Computed values

formula & case & theory & remark & relative weight of the specified vibration in the band [%] \\
\hline
α-cristobalite SiO2(101) slab bearing 4.9 single silanols (≡Si-OH) per square nanometer of surface & band of the twist of CH2 bonded to two C (mixed with the wag of CH2 bonded to C and Si; one mode per cell) at the reacting site after the step O-H* + Si(nPr)(OMe)3 → O-Si(nPr)(OMe)2* + MeOH, slab model with a cell area of 1.6 nm² & r²SCAN+rVV10 & the product may have lower forms & 59 \\